[r2SCAN+rVV10 and r2SCAN] In3AsSe2S [No. 31]: frequency ω of the strongest infrared-active mode = 249 1/cm, highest infrared intensity among the vibrational modes = 273 km/mol, ΣI_IR = 1655 km/mol, wavenumber of the highest-lying longitudinal polar phonon = 320 1/cm
[PBEsol+U] MgMnTi(PO4)3 [Cc]: frequency ω of the strongest infrared-active mode = 894 1/cm, highest infrared intensity among the vibrational modes = 2079 km/mol, ΣI_IR = 21486 km/mol, wavenumber of the highest-lying longitudinal polar phonon = 1236 1/cm
[r2SCAN+rVV10 and r2SCAN] BaLa2S4 [No. 122]: frequency ω of the strongest infrared-active mode = 151 1/cm, highest infrared intensity among the vibrational modes = 1205 km/mol, ΣI_IR = 3602 km/mol, wavenumber of the highest-lying longitudinal polar phonon = 304 1/cm
[r2SCAN+U and HSE06] Cs2VF6 [No. 71]: frequency ω of the strongest infrared-active mode = 598 1/cm, highest infrared intensity among the vibrational modes = 568 km/mol, ΣI_IR = 2094 km/mol, wavenumber of the highest-lying longitudinal polar phonon = 660 1/cm
[r2SCAN+U and HSE06] MnFe(PO4)2 [No. 26]: frequency ω of the strongest infrared-active mode = 896 1/cm, highest infrared intensity among the vibrational modes = 1802 km/mol, ΣI_IR = 11964 km/mol, wavenumber of the highest-lying longitudinal polar phonon = 1227 1/cm
[r2SCAN+rVV10 and r2SCAN] titanium(IV) fluoride (TiF4) [No. 2]: frequency ω of the strongest infrared-active mode = 531 1/cm, highest infrared intensity among the vibrational modes = 391 km/mol, ΣI_IR = 1830 km/mol, wavenumber of the highest-lying longitudinal polar phonon = 850 1/cm
[r2SCAN and HSE06] TlFeS2 [C2/m]: frequency ω of the strongest infrared-active mode = 309 1/cm, highest infrared intensity among the vibrational modes = 321 km/mol, ΣI_IR = 814 km/mol, wavenumber of the highest-lying longitudinal polar phonon = 397 1/cm
[DFT-r2SCAN] Ba2LaTaO6 [No. 14]: frequency ω of the strongest infrared-active mode = 469 1/cm, highest infrared intensity among the vibrational modes = 1558 km/mol, ΣI_IR = 12155 km/mol, wavenumber of the highest-lying longitudinal polar phonon = 659 1/cm
[DFT-r2SCAN] strontium gallium sulfide (SrGa2S4) [No. 70]: frequency ω of the strongest infrared-active mode = 335 1/cm, highest infrared intensity among the vibrational modes = 230 km/mol, ΣI_IR = 2207 km/mol, wavenumber of the highest-lying longitudinal polar phonon = 407 1/cm
[DFT-r2SCAN] Mg3Hf2ZrN6 [No. 12]: frequency ω of the strongest infrared-active mode = 297 1/cm, highest infrared intensity among the vibrational modes = 6788 km/mol, ΣI_IR = 21522 km/mol, wavenumber of the highest-lying longitudinal polar phonon = 676 1/cm
[r2SCAN+U and HSE06] ZnFeSnO4 [No. 74]: frequency ω of the strongest infrared-active mode = 390 1/cm, highest infrared intensity among the vibrational modes = 1431 km/mol, ΣI_IR = 4002 km/mol, wavenumber of the highest-lying longitudinal polar phonon = 662 1/cm
[r2SCAN and HSE06] CaCuO2 [No. 63]: frequency ω of the strongest infrared-active mode = 520 1/cm, highest infrared intensity among the vibrational modes = 745 km/mol, ΣI_IR = 2262 km/mol, wavenumber of the highest-lying longitudinal polar phonon = 697 1/cm
[DFT-r2SCAN] silver cobalticyanide (Ag3Co(CN)6) [No. 162]: frequency ω of the strongest infrared-active mode = 2227 1/cm, highest infrared intensity among the vibrational modes = 858 km/mol, ΣI_IR = 2213 km/mol, wavenumber of the highest-lying longitudinal polar phonon = 2237 1/cm
[r2SCAN+rVV10 and r2SCAN] γ′-gallium monoselenide: frequency ω of the strongest infrared-active mode = 212 1/cm, highest infrared intensity among the vibrational modes = 274 km/mol, ΣI_IR = 294 km/mol, wavenumber of the highest-lying longitudinal polar phonon = 253 1/cm
[DFT-r2SCAN] monoclinic strontium metaniobate: frequency ω of the strongest infrared-active mode = 572 1/cm, highest infrared intensity among the vibrational modes = 2599 km/mol, ΣI_IR = 14536 km/mol, wavenumber of the highest-lying longitudinal polar phonon = 876 1/cm
[r2SCAN+U and HSE06] LaCoIrO6 [No. 149]: frequency ω of the strongest infrared-active mode = 492 1/cm, highest infrared intensity among the vibrational modes = 2748 km/mol, ΣI_IR = 8685 km/mol, wavenumber of the highest-lying longitudinal polar phonon = 708 1/cm
[DFT-r2SCAN] ε-silver vanadium oxide: frequency ω of the strongest infrared-active mode = 486 1/cm, highest infrared intensity among the vibrational modes = 7473 km/mol, ΣI_IR = 25251 km/mol, wavenumber of the highest-lying longitudinal polar phonon = 1016 1/cm
[r2SCAN+U+rVV10 and HSE06] Mn3Sb2O4I4 [Cmce]: frequency ω of the strongest infrared-active mode = 517 1/cm, highest infrared intensity among the vibrational modes = 1663 km/mol, ΣI_IR = 6312 km/mol, wavenumber of the highest-lying longitudinal polar phonon = 682 1/cm
[r2SCAN+U and HSE06] Mg2Mn2Ta2O9 [No. 165]: frequency ω of the strongest infrared-active mode = 609 1/cm, highest infrared intensity among the vibrational modes = 2551 km/mol, ΣI_IR = 12906 km/mol, wavenumber of the highest-lying longitudinal polar phonon = 794 1/cm
[DFT-r2SCAN] dilithium cyanamide (Li2CN2) [No. 139]: frequency ω of the strongest infrared-active mode = 2058 1/cm, highest infrared intensity among the vibrational modes = 2656 km/mol, ΣI_IR = 4095 km/mol, wavenumber of the highest-lying longitudinal polar phonon = 2215 1/cm
[r2SCAN+U and HSE06] Ag2NiInF7 weberite: frequency ω of the strongest infrared-active mode = 483 1/cm, highest infrared intensity among the vibrational modes = 355 km/mol, ΣI_IR = 2137 km/mol, wavenumber of the highest-lying longitudinal polar phonon = 546 1/cm
[r2SCAN and PBEsol+U] Cu2FeGeS4 [No. 121]: frequency ω of the strongest infrared-active mode = 356 1/cm, highest infrared intensity among the vibrational modes = 505 km/mol, ΣI_IR = 1274 km/mol, wavenumber of the highest-lying longitudinal polar phonon = 370 1/cm
[r2SCAN+U and HSE06] Mg14ZnVO16 [No. 47]: frequency ω of the strongest infrared-active mode = 391 1/cm, highest infrared intensity among the vibrational modes = 5005 km/mol, ΣI_IR = 19117 km/mol, wavenumber of the highest-lying longitudinal polar phonon = 712 1/cm
[DFT-r2SCAN] Au3SbS3 [No. 161]: frequency ω of the strongest infrared-active mode = 315 1/cm, highest infrared intensity among the vibrational modes = 357 km/mol, ΣI_IR = 886 km/mol, wavenumber of the highest-lying longitudinal polar phonon = 356 1/cm
[DFT-r2SCAN] ilmenite-type cadmium metatitanate: frequency ω of the strongest infrared-active mode = 396 1/cm, highest infrared intensity among the vibrational modes = 1584 km/mol, ΣI_IR = 6012 km/mol, wavenumber of the highest-lying longitudinal polar phonon = 743 1/cm
[DFT-r2SCAN] Na4NpO4(OH)3·2H2O [P-1]: frequency ω of the strongest infrared-active mode = 2653 1/cm, highest infrared intensity among the vibrational modes = 2264 km/mol, ΣI_IR = 14631 km/mol, wavenumber of the highest-lying longitudinal polar phonon = 3747 1/cm
[DFT-r2SCAN] Ba3In4O9 [No. 155]: frequency ω of the strongest infrared-active mode = 289 1/cm, highest infrared intensity among the vibrational modes = 2857 km/mol, ΣI_IR = 11084 km/mol, wavenumber of the highest-lying longitudinal polar phonon = 678 1/cm
[r2SCAN+U and HSE06] MnP2O7 [No. 2]: frequency ω of the strongest infrared-active mode = 1006 1/cm, highest infrared intensity among the vibrational modes = 3095 km/mol, ΣI_IR = 13715 km/mol, wavenumber of the highest-lying longitudinal polar phonon = 1238 1/cm
[r2SCAN+U and HSE06] K2Fe(SO4)2·2H2O [No. 2]: frequency ω of the strongest infrared-active mode = 1042 1/cm, highest infrared intensity among the vibrational modes = 1506 km/mol, ΣI_IR = 12889 km/mol, wavenumber of the highest-lying longitudinal polar phonon = 3628 1/cm
[DFT-r2SCAN] La3AgO6 [No. 10]: frequency ω of the strongest infrared-active mode = 258 1/cm, highest infrared intensity among the vibrational modes = 1532 km/mol, ΣI_IR = 8222 km/mol, wavenumber of the highest-lying longitudinal polar phonon = 636 1/cm
[r2SCAN+U and HSE06] Bi6CoO8(SO4)2 [C2]: frequency ω of the strongest infrared-active mode = 1061 1/cm, highest infrared intensity among the vibrational modes = 2812 km/mol, ΣI_IR = 21426 km/mol, wavenumber of the highest-lying longitudinal polar phonon = 1199 1/cm
[r2SCAN+rVV10 and r2SCAN] K4CdP2 [No. 166]: frequency ω of the strongest infrared-active mode = 349 1/cm, highest infrared intensity among the vibrational modes = 583 km/mol, ΣI_IR = 1303 km/mol, wavenumber of the highest-lying longitudinal polar phonon = 380 1/cm